Task: estimate the LDA on r2SCAN+rVV10 geometries result for a free-standing (110) slab of monoclinic (P21/c) Hf0.5Zr0.5O2 with 8 cation layers (Hf and Zr in alternate planes, with 1 H2O taken up on each face per 38 Å² cell) (remark: the same calculation in r2SCAN+rVV10 missed its lab check).
Answer: specific surface energy (mean of both faces, relative to the crystal and free H2O at 0 K) 0.72 J/m2 and total-energy change on adsorption per H2O added to the pristine slab (negative if stabilizing) -2.182 eV

Q: What does r2SCAN+rVV10 give for a substrate-free HfO2 film 6 cation layers thick, cut parallel to the (001) plane of the antipolar Pbca crystal (indexed on a 10.0 × 5.2 × 5.0 Å cell, with 5 H2O taken up on each face per 52 Å² cell) (remark: this method missed its lab check)?
A: The specific surface energy (mean of both faces, relative to the crystal and free H2O at 0 K) is -0.18 J/m2 and the total-energy change on adsorption per H2O added to the pristine slab (negative if stabilizing) is -1.554 eV.

Task: estimate the one-shot HSE06 on r2SCAN+rVV10 orbitals and geometries result for a free-standing (-101) film of 8 cation layers cut from monoclinic (P21/c) ZrO2 (with 1 HF taken up on each face per 35 Å² cell) (remark: not checked against measurements).
Answer: specific surface energy (mean of both faces, relative to the crystal and free HF at 0 K) 0.28 J/m2, energy with respect to the bulk monoclinic (P21/c) phase and isolated HF at 0 K 77.3 meV per cation and total-energy change on adsorption per HF added to the pristine slab (negative if stabilizing) -2.401 eV

Task: estimate the RPBE on rescaled PBEsol geometries result for the TiN(1 1 2) surface (space group Fm-3m) (unreconstructed, vicinal to N-ended (111), lowest-energy edge termination in PBEsol at midway chemical potentials, whose least coordinated atom is N with 3 neighbours, with 0.33 fewer N atoms per period than the crystal and its terraces would have) (remark: not checked against measurements).
Answer: specific surface energy (chemical potentials midway between the pure elements' limits) 2.25 J/m2

Task: estimate the PBEsol on r2SCAN+rVV10 geometries result for a free-standing TiO2(100) thin film (rutile, P42/mnm, 6 cation layers) (at +2% biaxial strain, bare) (remark: not checked against measurements).
Answer: specific surface energy (mean of both faces, relative to the equally strained crystal) 0.76 J/m2 and magnitude of the vacuum potential step across the slab 0.00 eV

Q: What does LDA on rescaled PBEsol geometries give for the crystal surface cut parallel to the (2 -1 1) plane of RuAl (space group Pm-3m) (unreconstructed, vicinal to Al-ended (100), third lowest-energy edge termination in PBEsol at midway chemical potentials, whose least coordinated atom is Ru with 8 neighbours, with 1 fewer Al atom per period than the crystal and its terraces would have) (remark: not checked against measurements)?
A: The specific surface energy (chemical potentials midway between the pure elements' limits) is 2.98 J/m2.

Q: What does LDA on r2SCAN+rVV10 geometries give for a (001) slab in vacuum with 5 cation layers cleaved from bulk θ-Al2O3 (space group C2/m) (indexed on a 11.8 × 2.9 × 5.6 Å cell, bare) (remark: not checked against measurements)?
A: The specific surface energy (mean of both faces) is 2.27 J/m2, the energy relative to the bulk α (corundum, R-3c) phase is 612.0 meV per cation, the energy of the crystal that it was cut from relative to the bulk α (corundum, R-3c) phase is 127.8 meV per cation and the magnitude of the vacuum potential step across the slab is 0.32 eV.

Task: estimate the r2SCAN on r2SCAN+rVV10 geometries result for a free-standing (10-11) film of 4 cation layers cut from hexagonal (P-3m1) La2O3 (indexed on a 3.9 × 3.9 × 6.1 Å cell, bare) (remark: not checked against measurements).
Answer: specific surface energy (mean of both faces) 1.31 J/m2, energy relative to the bulk hexagonal (P-3m1) phase 558.4 meV per cation and magnitude of the vacuum potential step across the slab 0.01 eV

Q: What does r2SCAN+rVV10 on rescaled PBEsol geometries give for the crystal surface cut parallel to the (7 5 -1) plane of Cu (space group Fm-3m) (unreconstructed, vicinal to (110)) (remark: not checked against measurements)?
A: The specific surface energy is 2.15 J/m2.

Task: estimate the r2SCAN on r2SCAN+rVV10 geometries result for a free-standing SnO2(100) thin film (rutile, P42/mnm, 6 cation layers) (2×1 cell, with 2 NH3 taken up on each face per 30 Å² cell) (remark: not checked against measurements).
Answer: specific surface energy (mean of both faces, relative to the crystal and free NH3 at 0 K) 0.05 J/m2, formation energy from bulk rutile (P42/mnm) and free NH3 molecules at 0 K 16.9 meV per cation and total-energy change on adsorption per NH3 added to the pristine slab (negative if stabilizing) -1.327 eV